Simulation summary

[ωB97M-V/SMD//B3LYP-D4 with no outer waters] aqueous [La(NO3)(OH)(H2O)6]⁺, distorted dodecahedral, singlet, ligand bound by 1 O; ligand, in any protonation state: nitrate: La-O(ligand) bond order (Wiberg) = 0.26, La-OH bond order (Wiberg) = 0.54, minimum La–water Wiberg bond order = 0.19, highest WBI among the La–H2O bonds = 0.25